{"formula": "orthorhombic GeSrW4", "sg": "No. 51", "xc": "r2SCAN meta-GGA", "remark": "the magnetic order is undecided", "largest atomic moment [μB]": 0.09, "magnetisation [T]": 0.01, "size of the spin polarisation at Fermi level [%]": 0.00}
{"formula": "tetragonal GeNiO5Ru", "sg": "No. 139", "xc": "r2SCAN+U", "formation energy [eV/atom]": -1.26}
{"formula": "ZrTiVCrGe2", "sg": "P21/m", "xc": "r2SCAN meta-GGA", "calculated band gap [eV]": 0.00}
{"formula": "rhombohedral Sb4TeTl2", "sg": "No. 166", "xc": "r2SCAN+rVV10", "formation energy [eV/atom]": -0.11}
{"formula": "tetragonal SiTiZr", "sg": "No. 139", "xc": "the learned potential PET-MAD, at its own relaxed structure and not DFT's", "volume in a learned potential, at its own relaxed structure [Å³ per atom]": 17.75, "formation energy in a learned potential, at its own relaxed structures [eV per atom]": -0.816, "energy above rivals in a learned potential, at its own relaxed structures [meV per atom]": 19}
{"formula": "zb-BBi", "xc": "r2SCAN+rVV10", "volume [Å³/atom]": 20.5}
{"formula": "trigonal Al2B", "sg": "No. 164", "xc": "r2SCAN meta-GGA", "density [g/cm³]": 2.85, "energy above competing phases [meV/atom]": 50, "cohesive energy [eV/atom]": 4.44, "states at Fermi level [per eV per atom]": 0.24}
{"formula": "orthorhombic Al2Si2Sn", "sg": "No. 25", "xc": "r2SCAN meta-GGA", "magnetic moment [μB/atom]": 0.00}
{"formula": "L12 GeMn3", "xc": "r2SCAN meta-GGA", "gain of a non-collinear order over the lowest collinear one [meV per magnetic atom]": 94.8, "gain of a non-collinear order with the crystal held [meV per magnetic atom]": 113.3, "gain of the lowest order found, collinear or not, over the try's own [meV per magnetic atom]": 123.6, "angle between the nearest spins that lie on no one line [°]": 108, "net moment per magnetic atom with spins free to turn [μB]": 1.23, "magnetisation with spins free to turn [T]": 0.77}
{"formula": "tetragonal Co4Ge2MnTi", "sg": "No. 123", "xc": "r2SCAN meta-GGA", "formation energy [eV/atom]": -0.38}
{"formula": "hexagonal KNbSe2", "sg": "No. 194", "xc": "r2SCAN meta-GGA", "formation energy [eV/atom]": -1.18}
{"formula": "tetragonal BeO5Zn4", "sg": "No. 82", "xc": "r2SCAN meta-GGA", "magnetic moment [μB/atom]": 0.00}